Calculated properties

2H-MoSe2 (P63/mmc), Co on Mo's site by hybrid DFT (HSE06) → d_min(Co–Se), q = -2 2.51 angstrom, Δr(Co) from the lattice site, q = -2 0.03 angstrom